DFT results

Sr3CaMnO6 (R-3c); r2SCAN+U shifted to the HSE06 gap; refractive index at long wavelengths 2.01; electronic permittivity 4.05; refractive index at 589 nm 2.08; birefringence at long wavelengths 0.043; birefringence at 589 nm 0.050; Abbe number 21